When Sc4O (Pm-3m, cubic) is calculated with DFT-r2SCAN, the slope of ln(magnetic moment) vs. ln(volume) is 0.84 and the bulk modulus of elasticity is 82.7 GPa.
We ran DFT-r2SCAN on Ir5VSc2B2 (P4/mbm, tetragonal) and found that its slope of ln(magnetic moment) vs. ln(volume) is 1.32 and its bulk modulus of elasticity is 251 GPa.
We ran r²SCAN+rVV10 on Mn2LaBaSe5 (P4/mmm, tetragonal) and found that its slope of ln(magnetic moment) vs. ln(volume) is 0.29 and its bulk modulus of elasticity is 50.0 GPa.
When Pt4NiV (Cmmm, orthorhombic) is calculated with DFT-r2SCAN, the slope of ln(magnetic moment) vs. ln(volume) is 2.94 and the bulk modulus of elasticity is 250 GPa.